In3Te2S, freestanding sheet
functional: PBE
avg. NN distance rNN: 2.740 Å
separation of the outermost nuclei along the surface normal: 5.786 Å
lattice parameter along the a axis: 4.238 Å
cell length b: 21.94 Å
mean nearest-neighbour (NN) distance of tellurium for a coordination number of 3: 2.860 Å

Li2NbBiO6 (11-20) (space group R-3), 10.4-Å-thick slab
functional: PBE
EA: 6.12 eV